DFT results

Within HSE03, Ag4 Sc1 (110) (space group I4/m, tetragonal) (t_film = 9.2 Å) is found to have a calculated band gap of 0.00 eV.